First-principles data

We ran HISS on SnGe5Se5Te in P3m1, No. 156 and found that its computed minimum vertical band gap is 0.944 eV. When RhBr3 in C2/m, No. 12 (at 1 GPa) is calculated with r2SCAN+D3(BJ), the volume per atom is 25.0 Å³/atom.